Computed values

Rh3Pt (#123) by r²SCAN => average volume per atom 14.2 Å³ per atom